DFT results

With CHGNet 0.3.0+D3(BJ) (machine-learned potential), we obtain for Hg2SSe (R3m, No. 160) a shear modulus (Hill average) of 9.14 GPa, a Young's modulus (Hill average) of 25.93 GPa, an elastic constant C11 of 68.45 GPa, an elastic constant C12 of 46.01 GPa, an elastic constant C13 of 44.70 GPa and an elastic constant C33 of 67.41 GPa. Calculations on In2Ga3BN6 (P3m1, No. 156) with RPBE yield a hole mass (harmonic mean over directions) of 0.424 m_e. Calculations on Ge2Y2Te5 (P-3m1, No. 164) with GGA-PBE yield a computed smallest direct gap of 0.908 eV. Calculations on MoIrO6 (P4/mmm, No. 123) (pressurized to 5 GPa) with GGA-PBE yield a change in volume of -2.290 %.